{"formula": "A15 Cr3Rh", "sg": "Pm-3n", "case": "+1.5% shear strain between [110] and [001]", "xc": "hybrid DFT (HSE06)", "near-Fermi-level density of states (DOS, window half-width ≈ 0.2 eV) [states/eV per atom]": 0.797, "E(ε) − E(0) [meV per atom]": 0.362, "shear stress [GPa]": 0.811}
{"formula": "Pd8CuAuIn6", "sg": "I4/mmm", "case": "-1.5% uniaxial strain along [100], other dimensions held", "xc": "DFT (r2SCAN)", "⟨dNN⟩ [Å]": 2.758, "shortest Au nearest-neighbour distance [Å]": 2.729, "distance from Au to its farthest first-shell neighbor [Å]": 3.250}
{"formula": "F6 Li1 Os1", "sg": "R-3", "xc": "WC", "largest atomic spin magnetic moment [μB]": 1.960}
{"formula": "Nb1 S6 Sn1 Ti1", "sg": "P-31c", "case": "using the HfNbSnS₆ cell parameters", "xc": "rev-vdW-DF2", "calculated energy gap [eV]": 0.0}